Computed values

orthorhombic Hf0.5Zr0.5O2(100) film on an amorphous SiO2 substrate, Zr atom (bonded to 6 O at 2.02 to 2.52 Å and 1 F at 2.12 Å; bonded to the added F; 1.4 Å into the orthorhombic Hf0.5Zr0.5O2 from the interface) at an O vacancy with added F (charge +1; 0.4 Å into the orthorhombic Hf0.5Zr0.5O2 from the interface) in a stack
functional: PBEsol ΔSCF on HSE06 geometries
remark: atoms' shifts narrowly missed their lab check; one small model of the interface; the alloy is an ordered stand-in
Zr 3d core-level binding-energy shift relative to the mean line inside the defect-free orthorhombic Hf0.5Zr0.5O2: 0.68 eV
initial-state ΔEB of Zr 3d relative to the mean line in orthorhombic Hf0.5Zr0.5O2 without the defect: 0.57 eV
Zr 3d ΔBE, final-state part (ref. mean line inside defect-free o-Hf0.5Zr0.5O2): 0.11 eV

baddeleyite (ZrO2), vacancy–lanthanum defect pair (VO–LaZr), charge -1, on the O site with 3 Zr at 2.05 to 2.16 Å, atom: Zr with 6 O at 2.10 to 2.36 Å, 2.0 Å from the defect
functional: PBEsol ΔSCF on r2SCAN geometries
remark: such values missed their lab check, which had only other elements
Zr 3d XPS chemical shift relative to the defect-free host: -1.01 eV